Calculated properties

With r2SCAN+rVV10, we obtain for a Ti atom (in I2Ti; bonded to 2 I, and to 4 Ir of the surface) of reacted TiI4 (split into I2Ti (on Ir) and 2 × I (on Ir)) on uncovered (111) face of iridium (adsorbate coverage of 0.98 per nm²) (remark: other products may be lower) a r(Ti-I) of 2.71 Å, a shortest Ti(adsorbate)–Ir(surface) bond length of 2.34 Å, a Ti-Ir bond length to surface (max) of 3.06 Å and a height h above the top non-H atom of the adsorbate-free slab of 1.9 Å.